Computed values

| crystal | symmetry | case | method | remark | work function Φ [eV] |
|---|---|---|---|---|---|
| CoNi | P-3m1, No. 164 | (10-11) face, d_slab = 8.2 Å | HSE06 | doubtful: the cells may be in different spin or electronic states, so their differences needn't come from the stated change | 4.1 |
| CrRh3 | P-6m2, No. 187 | (11-20) face, d_slab = 8.0 Å | r2SCAN+rVV10 | - | 4.5 |
| Mg5Pd4Sn | P4/mmm, No. 123 | (110) face, d_slab = 6.6 Å | r²SCAN | - | 4.1 |
| AuAg4 | I4/m | (110) surface, 4.5 Å film | r²SCAN | - | 4.1 |
| MgAg3 | - | thin film exposing the (0001) face, around 7 angstroms thick, outermost silver swapped out for zinc | PBEsol | - | 4.3 |
| CaLaS2 | P4/mmm, No. 123 | (110) face, d_slab = 11.5 Å | r2SCAN+SOC | - | 1.8 |
| LiYbPb | P-6m2, No. 187 | (11-20) face, d_slab = 4.8 Å | SOGGA | - | 3.4 |
| Hf2Zr3Se4Te6 | Cm, No. 8 | 2D sheet, 1 ML | r²SCAN | - | 4.9 |
| BaAg2BSe4 | I-42m, No. 121 | (100) face, d_slab = 13.6 Å | LDA | - | 5.3 |
| BaAgGa3 | I4mm, No. 107 | (100) face, d_slab = 9.0 Å | r²SCAN | - | 3.4 |
| Ba2Ag3Se2S2 | I4/mmm | (100) surface, 9.5 Å film | r²SCAN | - | 5.0 |
| TiFe2Al5 | I4/mmm, No. 139 | (100) face, d_slab = 5.9 Å | r²SCAN | - | 4.4 |
| BiTeSe4 | P2/m | sheet, 1 layer | optB86b-vdW | - | 5.8 |
| CaY2Ru | - | thin film exposing the (110) face, around 10 Å in thickness, indices relative to the ordered structure's axes, outermost Ca exchanged for Ba | r²SCAN | - | 2.5 |
| Ba5Ca | P-62m, No. 189 | (10-10) face, d_slab = 19.1 Å | HSE12s | doubtful: the cells may differ in a second way, such as a distortion that only some of them made, so their differences needn't come from the stated change | 2.3 |
| MnNi3Ga | C2/c, No. 15 | (001) face, d_slab = 8.2 Å | HSE06 | doubtful | 4.5 |
| CoCu2Al4 | Cm | (010) surface, 5.5 Å film | HISS | doubtful | 4.2 |
| NbSeTe | R3m, No. 160 | 2D sheet, 3L | LDA | doubtful | 5.5 |
| VCr2Pt8 | Immm, No. 71 | (001) face, d_slab = 11.5 Å | r2SCAN+rVV10 | - | 5.0 |
| Ti3Nb2Ru5 | P2/m | (110) surface, 8.4 Å film | PBEsol | - | 3.8 |
| Sc2RhGeSi | C2/m, No. 12 | (010) face, d_slab = 8.0 Å | PBEsol | - | 4.1 |
| CoSb2-type IrN2 | - | (001) face, d_slab = 9.3 Å | HSE06 | doubtful: the k-mesh, or the interpolation on it, may be too coarse | 5.6 |
| AuAl2 | - | thin film exposing the (311) face, around 13 angstroms thick, outermost aluminum swapped out for gallium | HISS+SOC | - | 4.8 |
| Ti4MnBi2 | I4/mcm | (100) surface, 10.4 Å film | rMS-RPBEl | doubtful | 4.0 |
| PuAs | Fm-3m, No. 225 | (001) face, d_slab = 11.5 Å | PBEsol | - | 3.8 |
| ScMnGe | P4/nmm | (001) surface, 13.4 Å film | optB86b-vdW | - | 3.4 |
| CrIrNi | P21/m | (010) surface, 4.2 Å film | r²SCAN | - | 5.1 |
| PtPd2Ge4 | R-3m | (10-11) surface, 13.5 Å film | r2SCAN+SOC | - | 4.7 |
| TaRu5 | P-62m, No. 189 | (10-10) face, d_slab = 12.3 Å | r²SCAN | - | 4.5 |
| V | - | thin film exposing the (0001) face, thickness t ≈ 11 Å | PBEsol | - | 4.0 |
| LiMgPdSn | F-43m, No. 216 | (110) face, d_slab = 9.1 Å | LDA | - | 3.8 |
| Sc2Ge | P4/nmm, No. 129 | (001) face, d_slab = 22.3 Å | PBEsol | - | 3.1 |